Within WC, WTaRh6 [P-6m2] is found to have a mean density of states in a window of roughly ±0.2 eV centred on E_F of 0.643 states/eV per atom.